Simulation summary

Within PBEsol, CoO (R3m) (under biaxial strain of -2% in the (0001) plane) (remark: doubtful) is found to have a ΔE vs. the undeformed cell of 5.998 meV per atom.
Within PET-OMat-S (machine-learned potential), Re3Fe3Pt2 (Amm2) (uniaxial strain ε = -1.5% along [001]) is found to have a ΔE vs. the undeformed cell of 2.776 meV per atom and an applied uniaxial stress (σ > 0 for tension) of -4.416 GPa.